{"compound": "hydroxylated monoclinic HfO2(-111), with 2.3 terminal OH and 2.3 bridging OH per nm²", "system": "surface O atom (bonded to 3 Hf, and to Si of the adsorbate; 1.0 Å below the adsorbate-free surface's top heavy atom) beside reacted SiBr4 (split into Br3Si (on Hf and O) and Br (on Hf)), coverage 0.76 per nm²", "method": "PBEsol ΔSCF on r2SCAN+rVV10 geometries", "remark": "its lab check passed, but had no case like this; other products may be lower", "E_B(O 1s) (adsorbate-free surface E_vac = 0, calibrated to one experimental line) [eV]": 536.19, "O 1s binding energy shift relative to the substrate peak [eV]": 0.84}
{"compound": "α-cristobalite SiO2(101) with 4.9 single silanols per nm²", "system": "surface O atom (bonded to Si, and to Sn of the adsorbate; 0.3 Å below the adsorbate-free surface's top heavy atom) beside the adsorbed product of the step O-SnMe(NMe2)2* + O3 → O-Sn(NMe2)2(OOOMe)* (earlier: SnMe(NMe2)3 binds at O-H and loses NMe2 as HNMe2), coverage 0.61 per nm²", "method": "HSE06 ΔSCF on r2SCAN+rVV10 geometries", "remark": "its lab check passed, but had no case like this; the product may have lower forms", "E_B(O 1s) (adsorbate-free surface E_vac = 0, calibrated to one experimental line) [eV]": 537.11, "O 1s binding energy shift relative to the substrate peak [eV]": -0.84}
{"compound": "OH-terminated m-ZrO2(-111) (4.5 bridging OH nm⁻²)", "system": "O atom (bonded to C, and to Zr of the surface; one of 2 alike) of intact adsorbed CO2, adsorption density 0.75 nm⁻²", "method": "r2SCAN ΔSCF on r2SCAN+rVV10 geometries", "remark": "its lab check passed, but had no case like this; a bond of the surface opens", "E_B(O 1s) (adsorbate-free surface E_vac = 0, calibrated to one experimental line) [eV]": 536.57, "O 1s binding energy shift relative to the substrate peak [eV]": 1.91, "O 1s CLS in the initial-state approximation, relative to the substrate peak [eV]": 0.71, "final-state component of the O 1s CLS (referenced to the substrate line) [eV]": 1.20}
{"compound": "hydroxylated α-Al2O3(0001) (15.3 bridging OH/nm²)", "system": "O atom (in C4H10AlO4; bonded to H and O; accepting an H bond from O, donating an H bond to O) of the adsorbed product of the step O-AlMe(OiPr)* + O3 → O-AlMe(OCMe2-OOOH)* (earlier: AlMe2(OiPr) monomer binds at O-H and loses Me as CH4), adsorption density 0.73 nm⁻²", "method": "r2SCAN ΔSCF on r2SCAN+rVV10 geometries", "remark": "its lab check passed, but had no case like this; the product may have lower forms; less sure, as electrons probably drifted into a level that the hole pulls down", "E_B(O 1s) (adsorbate-free surface E_vac = 0, calibrated to one experimental line) [eV]": 537.48, "O 1s binding energy shift relative to the substrate peak [eV]": 3.24, "final-state component of the O 1s CLS (referenced to the substrate line) [eV]": 0.38}